Calculations on the (120) surface of VWNi2B2 (Pmn21) (no spin) with DFT (r2SCAN) yield a surface energy γ of 3.0 J m⁻².
With DFT (r2SCAN), we obtain for TiMn6Al5 (Immm) a minimum site-exchange energy of two unlike atoms of -0.03 eV.
Calculations on CsZn5GaS7 (Pmn21) with r2SCAN+rVV10 yield a crystallographic density Dx of 4.12 g/cm³, an E_compound − E_competing phases of 68 meV per atom and an atomisation energy per atom of 3.41 eV/atom.
Calculations on Zn3PtW4O16 (P-1) with r2SCAN+U yield a crystallographic density Dx of 8.20 g/cm³ and an E_compound − E_competing phases of 68 meV per atom.
With DFT (r2SCAN), we obtain for NaCo4Al2As2 (P4/mmm) a computed electronic band gap of 0.0 eV.
Calculations on the (110) face of HfNi8InGa6 (Pm-3m) with DFT (r2SCAN) yield a r2SCAN energy change on adsorption of CH4 without dissociation of -0.30 eV.
Calculations on AgS2 (Pa-3) with r2SCAN+rVV10 yield an E_form of -0.1 eV/atom.
With DFT (r2SCAN), we obtain for YSc(BO3)2 (R-3) a crystallographic density Dx of 3.83 g/cm³, an E_compound − E_competing phases of 11 meV per atom and an atomisation energy per atom of 7.07 eV/atom.
With DFT (r2SCAN), we obtain for the (0001) face of Hg5Zr11N7 (R3m) a surface energy γ of 0.8 J m⁻².
With hybrid DFT (HSE06), we obtain for SrCu2O4 (I41/amd) a computed minimum direct band gap of 3.06 eV, a crystallographic density Dx of 4.74 g/cm³ and an E_compound − E_competing phases of 12 meV per atom.
With DFT (r2SCAN), we obtain for the (10-13) face of Hf3GeB4 (P-6m2) a surface energy γ of 2.5 J m⁻².
Calculations on CsAg2I3 (P21) with DFT (r2SCAN) yield a hydrogenic donor binding energy of 71.2 meV, an effective Bohr radius of a hydrogenic donor of 12.2 angstrom and a static relative permittivity εr screening a point charge of 9.3.